| formula | case | functional | remark | average bond length for the stretching mode [Å] |
|---|---|---|---|---|
| α-cristobalite SiO₂(101) with a single-silanol density of 4.9 nm⁻² | band of the Hf-O stretch of O bonded to Hf and Si (mixed with the Si-O stretch of O bonded to Hf and Si; one mode per cell) at the reacting site after the step Hf-O-H* + SiH3(NiPr2) → Hf-O-SiH3* + HNiPr2 (earlier: HfCl4 binds at O-H and loses Cl as HCl, then H2O replaces the grafted group's Cl with OH, releasing HCl (three times)), simulation cell of 1.6 nm² | PBEsol | the product may have lower forms | 1.927 |